{"compound": "Zr3TiO8", "space_group": "No. 121", "system": "+2% (001) biaxial strain, out-of-plane dimension fixed", "method": "DFT (PBE)", "strain energy E_s [meV atom⁻¹]": 14.29, "mean in-plane stress (negative in compression) [GPa]": 9.732}
{"compound": "VNbSe4", "space_group": "No. 65", "system": "-1% equibiaxial strain in (001)", "method": "DFT-LDA", "magnetic moment [μB/atom]": 0.00}